Computed values

| compound | system | method | lowest Wiberg bond order from W to the ligand's O | highest Wiberg bond order from W to the ligand's O | lowest Wiberg bond order from W to the ligand's OH | highest Wiberg bond order from W to the ligand's OH | Wiberg bond index between tungsten and the oxo oxygen | Wiberg bond order of the W–hydroxide bond |
|---|---|---|---|---|---|---|---|---|
| aqueous-phase [WO(HO₂)(H₂O₂)(O₂)(OH)] | roughly pentagonal bipyramidal, singlet, ligand bound by 3 O and 2 OH, protonated at O and coordinated O ×2; ligand, in any protonation state: peroxide | ωB97M-V/SMD//B3LYP-D4 with no outer waters | 0.62 | 0.75 | 0.12 | 0.33 | 1.82 | 0.80 |